Computed values

- Zn3Ga3SbAs2S3 (Cm): HSE06 (remark: doubtful: it includes the strain energy of another functional's geometry) energy of mixing from ZnGaAsS and ZnGaSbS in the R3m structure 3.235 meV/atom